First-principles data

[HISS] tetragonal LaRu2SiAs [I4mm]: density of states within about 0.4 eV of the Fermi level = 0.307 states/eV per atom
[r2SCAN+rVV10] rhombohedral chromium titanium tantalum carbide CrTi3TaC5 [R3m], point defect Nb_Ti (site 3 of 3), 1 in 12 (remark: doubtful: it includes the strain energy of another functional's geometry): substitution energy = 0.38 eV
[MVS] triclinic intermetallic Sr3Zn8Ga3 [P-1], neutral point defect Zn_i, 28-atom cell: density of states within about 0.4 eV of the Fermi level = 0.354 states/eV per atom
[MS-B86bl] orthorhombic Nb6Se3S [Amm2] (remark: doubtful: it includes the strain energy of another functional's geometry): formation energy = -0.61 eV/atom
[r2SCAN] Ga8S8Te3Se [Pmm2]: formation energy = -0.72 eV/atom
[LDA] monoclinic calcium yttrium silver sulfide CaYAgS3 [C2/m], point defect As_S (next to 4 Ag and 2 Y), 1 in 18 (remark: doubtful: it includes the strain energy of another functional's geometry): substitution energy = 2.21 eV
[r2SCAN+D3(BJ)-ATM] K2VBr6 [Fm-3m], (111) surface, 17.6 Å film: largest spin moment on one atom = 1.176 μB
[rev-vdW-DF2] intermetallic Y4PdCu2Zn, (11-20) film, about 7 Å thick ({110} on the underlying cubic axes): calculated band gap = 0.00 eV
[r2SCAN] γ-Nb4N3, point defect Co_Nb (4-fold site), 12.5% Co: lattice constant a = 4.363 Å, lattice constant c = 8.538 Å, mean distance from the doped site to its 4 nearest neighbours = 2.118 Å, change in volume per atom = -2.394 %
[HSE06] tetragonal magnesium actinium oxide MgAc2O4 [I4/mmm]: calculated widest gap near the Fermi level = 3.863 eV, calculated gap between filled and empty levels = 3.863 eV
[HISS] BaMgAu2Zn2 [P-3m1]: density of states within about 0.2 eV of the Fermi level = 0.438 states/eV per atom
[vdW-DF2] La5Sn2Ge [Pbam], (010) surface, 19.0 Å film: density of states within about 0.2 eV of the Fermi level = 1.129 states/eV per atom